Calculated properties

clean AlN(10-10) surface, ordered monolayer of the thiol C11H22S (R-SH → RS* + H*, R = undec-10-enyl, H* on a surface anion), molecules packed at 4.32 per nm², 2 to a cell
functional: optB88-vdW on rev-vdW-DF2 geometries
remark: not checked against measurements
reaction energy per molecule (from the uncoated surface and the gas, negative if favourable): -4.18 eV

adsorbate-free Co(0001) surface, ordered monolayer of the alcohol C10H5F17O (R-OH → RO* + ½ H2, R = 1H,1H,2H,2H-perfluorodecyl), molecules packed at 3.81 per nm², 2 to a cell
functional: rev-vdW-DF2
remark: not checked against measurements
reaction energy per molecule (from the uncoated surface and the gas, negative if favourable): -1.38 eV
reaction energy per area (from the uncoated surface and the gas, negative if favourable): -5.3 eV/nm²
work function of the uncoated surface: 5.23 eV

bare GaN(10-10), ordered monolayer of the sulfonic acid C8H18O3S (R-SO3H → RSO3* + H*, R = octyl, H* on a surface anion), 2.43 molecules per nm², 2 per cell
functional: rev-vdW-DF2
remark: not checked against measurements
reaction energy per molecule (from the uncoated surface and the gas, negative if favourable): -4.29 eV
reaction energy per area (from the uncoated surface and the gas, negative if favourable): -10.4 eV/nm²

adsorbate-free Al(111) surface, ordered monolayer of the thiol C10H5F17S (R-SH → RS* + ½ H2, R = 1H,1H,2H,2H-perfluorodecyl), molecules packed at 2.9 per nm², 1 to a cell
functional: optB88-vdW on rev-vdW-DF2 geometries
remark: not checked against measurements; a thicker slab binds a little more weakly
reaction energy per molecule (from the uncoated surface and the gas, negative if favourable): -2.32 eV

bare NiAl(110), ordered monolayer of the phosphonic acid C11H23O3P (R-PO(OH)2 → RPO3H* + ½ H2, R = undec-10-enyl), 3.46 molecules per nm², 2 per cell
functional: BEEF-vdW on rev-vdW-DF2 geometries
remark: not checked against measurements
reaction energy per molecule (from the uncoated surface and the gas, negative if favourable): -2.71 eV
work function of the uncoated surface: 4.91 eV

bare Rh(111), ordered monolayer of the carboxylic acid C8H8O2 (R-COOH → RCOO* + ½ H2, R = benzyl), 3.22 molecules per nm², 1 per cell
functional: r2SCAN+rVV10 on rev-vdW-DF2 geometries
remark: not checked against measurements
reaction energy per molecule (from the uncoated surface and the gas, negative if favourable): -1.60 eV
work function of the uncoated surface: 5.25 eV

adsorbate-free Pt(111) surface, ordered monolayer of the sulfonic acid C6H6O3S (R-SO3H → RSO3* + ½ H2, R = phenyl), molecules packed at 3.75 per nm², 1 to a cell
functional: optB88-vdW on rev-vdW-DF2 geometries
remark: not checked against measurements; includes a rearrangement of the surface
reaction energy per molecule (from the uncoated surface and the gas, negative if favourable): -0.92 eV

adsorbate-free Nb(110) surface, ordered monolayer of the thiol C6H6S (R-SH → RS* + ½ H2, R = phenyl), molecules packed at 5.21 per nm², 2 to a cell
functional: rev-vdW-DF2
remark: not checked against measurements
reaction energy per molecule (from the uncoated surface and the gas, negative if favourable): -2.84 eV
reaction energy per area (from the uncoated surface and the gas, negative if favourable): -14.8 eV/nm²
work function of the uncoated surface: 4.71 eV

adsorbate-free Ni(111) surface, ordered monolayer of the thiol C12H26S (R-SH → RS* + ½ H2, R = dodecyl), molecules packed at 5.5 per nm², 2 to a cell
functional: optB88-vdW on rev-vdW-DF2 geometries
remark: not checked against measurements; not fully relaxed
reaction energy per molecule (from the uncoated surface and the gas, negative if favourable): -3.00 eV

bare SnO2(110) in the rutile structure, ordered monolayer of the sulfonic acid C8H18O3S (R-SO3H → RSO3* + H*, R = octyl, H* on a surface anion), molecules packed at 4.66 per nm², 2 to a cell
functional: rev-vdW-DF2
remark: not checked against measurements; sensitive to the slab's thickness; not every molecule is bonded to the surface
reaction energy per molecule (from the uncoated surface and the gas, negative if favourable): -2.65 eV
reaction energy per area (from the uncoated surface and the gas, negative if favourable): -12.3 eV/nm²

uncoated wurtzite-phase ZnO (10-10), ordered monolayer of the phosphonic acid C10H6F17O3P (R-PO(OH)2 → RPO3H* + H*, R = 1H,1H,2H,2H-perfluorodecyl, H* on a surface anion), molecules packed at 2.98 per nm², 1 to a cell
functional: r2SCAN+rVV10 on rev-vdW-DF2 geometries
remark: not checked against measurements
reaction energy per molecule (from the uncoated surface and the gas, negative if favourable): -4.37 eV

bare WC(0001), ending in W, ordered monolayer of the carboxylic acid C9H18O2 (R-COOH → RCOO* + ½ H2, R = octyl), molecules packed at 5.47 per nm², 2 to a cell
functional: rev-vdW-DF2
remark: not checked against measurements
reaction energy per molecule (from the uncoated surface and the gas, negative if favourable): -2.65 eV
reaction energy per area (from the uncoated surface and the gas, negative if favourable): -14.5 eV/nm²
work function of the uncoated surface: 5.11 eV